cubic wolfram (Pm-3n, cubic), interstitial chromium (Cr_i) diffusion
functional: r²SCAN
chromium Bader net charge in the minimum-energy state: -0.08 e
local magnetic moment on Cr in the most stable configuration: 0 μ_B
ground-state relaxation volume: 16.4 Å^3
closest Cr-W contact in the lowest-energy structure: 2.24 Å

cubic Mo3Al (Pm-3n, cubic), substitutional chromium on the molybdenum site (Cr_Mo)
functional: r²SCAN
Bader charge on Cr: 0.21 e
Cr magnetic moment: 1.34 μ_B
Ω_rel: -3.1 Å^3
shortest Cr-Mo interatomic distance: 2.43 Å
shortest Cr-Al interatomic distance: 2.74 Å